DFT results

Ti-Cu-Al compound Ti₄CuAl (P4/mmm), neutral Al_Cu defect, 24-atom supercell, referenced to the pure elements
functional: DFT-PBEsol
defect formation energy: -0.26 eV